Computed values

At the r²SCAN+rVV10 shifted to the HSE06 gap level, Ba3Ga2Te6 (C2/c) shows a refractive index at 589 nm (at 6° from c) of 2.98, a refractive index at 589 nm (nearly perpendicular to the bc plane) of 3.00 and a refractive index at 589 nm (along b) of 3.07.
According to DFT-r2SCAN, LaPaPt$_2$Ge$_2$ (P-3m1, #164) has an absorption of a small sphere in water (400 to 700 nm) of 12 μm²/μm³ and an absorption of a small sphere in water (700 to 1350 nm) of 6.0 μm²/μm³.
According to DFT-r2SCAN, ScV$_2$Ga$_4$ (I4/mmm, #139) has a bulk modulus of 110 GPa.
According to DFT-r2SCAN, SrCa$_4$InAl$_5$ (P-6m2, #187) has an elastic constant (C11) of 80.4 GPa, an elastic constant (C12) of 25.1 GPa, an elastic constant (C13) of 19.9 GPa, an elastic constant (C33) of 84.6 GPa and an elastic constant (C44) of 18.5 GPa.